Simulation summary

[PBE0-D3(BJ)] gaseous [BeEt2]2: shortest Be-C bond length (center to ligand) = 1.710 Å, largest Be-C separation between central Be and a ligand C = 1.832 Å, IAO charge on the central Be = 1.47 e, Bader partial charge on the Be centre = 1.67 e, M···M distance (M = central atom) = 1.965 Å